compound	symmetry	experiment	method	remark	computed bandgap energy [eV]
Cs3Be2F8	R-3m	-	hybrid DFT (HSE06)	-	0.0
In2V2O7	Cm, #8	-	hybrid DFT (HSE06)	-	2.3
Er2Co(SO4)2(TeO3)2	P-1, #2	-	hybrid DFT (HSE06)	4f levels left out	4.8
LiCeBe2H8	P-3, #147	-	hybrid DFT (HSE06)	-	3.4
Ba3SiAs4	Pnma, #62	-	r²SCAN+rVV10	-	1.3
BaSnF6	Cmme, #67	-	hybrid DFT (HSE06)	-	6.9
CuZn11Mo12O48	P1, #1	-	r²SCAN+U	-	2.5
CsPbPdF6	Imma, #74	-	hybrid DFT (HSE06)	-	2.9
Ca4SiP4	P-43n, #218	-	DFT (r2SCAN)	-	1.5
MgMnF6	P-31c, #163	-	hybrid DFT (HSE06)	-	5.4
CaRh2In	Fm-3m	-	DFT (r2SCAN)	-	0.0
TlAgIrBr6	P312, #149	-	r²SCAN+rVV10	-	0.0
LiTiON	Pmmn, #59	-	hybrid DFT (HSE06)	-	2.2
NaSn(CO3)(PO4)	P21/m	-	hybrid DFT (HSE06)	-	5.4
Th2N3H	P3m1, #156	-	hybrid DFT (HSE06)	-	2.5
Ba2AmB6O12	R-3, #148	-	DFT (r2SCAN)	-	0.1
Cs2(OH)F	P21/m, #11	-	hybrid DFT (HSE06)	-	5.5
Ce(SH)2Br	P21/m, #11	-	DFT (r2SCAN)	-	1.0
RbCoRhCl6	C2	-	hybrid DFT (HSE06)	-	3.5
3R-Pr5Ni19	-	-	DFT (r2SCAN)	4f levels left out	0.0
Rb3NaTe2	Ibam, #72	-	r²SCAN+rVV10	-	2.3
Rb4PtSi2O7	P-1, #2	-	hybrid DFT (HSE06)	-	4.3
PbInS2Cl	P21/m	-	r²SCAN+rVV10	-	1.8
Ba2SiSe4	Ama2, #40	-	hybrid DFT (HSE06)	-	3.5
La3IrSi3	C2/m, #12	-	DFT (r2SCAN)	-	0.0
Cs2HgCl2F2	I4/mmm, #139	-	r²SCAN+rVV10	-	2.7
tetragonal MoGe2	-	MoGe2 (phase not stated): band gap 0 eV (metallic, no gap)	DFT (r2SCAN)	-	0.0
Tl2FeCl3F	Immm	-	r²SCAN+U+rVV10	-	2.4
PaHTeSe	R3m	-	hybrid DFT (HSE06)	-	1.6
SrSmCuSe2S	Cmcm, #63	-	hybrid DFT (HSE06)	4f levels left out	1.8
C14H20N2S2	P-1	-	r²SCAN+rVV10	-	3.2
C2H8N6NiS2	P21/c	-	hybrid DFT (HSE06)	-	3.6